At the LDA + Kubo-Greenwood on PBEsol geometries level, amorphous Ni3Si (melt-quenched, begun with parallel moments, atoms at rest) (remark: the same calculation in PBEsol missed its lab check on glasses; one sample is partly crystalline; a learned potential made the glass) shows a residual resistivity of one spin channel alone (spin parallel to the starting moments) of 180 μΩ cm and a residual resistivity of one spin channel alone (spin antiparallel to the starting moments) of 180 μΩ cm. At the PBEsol + Kubo-Greenwood level, disorder due to antisite defects in tetragonal Al₃Ru₂ (space group I4/mmm) (LRO parameter S = 0.75 (S = 1 ordered, S = 0 random), ferromagnetic starting moments, static lattice, direction-averaged) (remark: not checked against measurements; the true value may be far higher, owing to localization; relaxed without spin) shows a residual resistivity of one spin channel alone (spin parallel to the starting moments) of 590 μΩ cm and a residual resistivity of one spin channel alone (spin antiparallel to the starting moments) of 580 μΩ cm.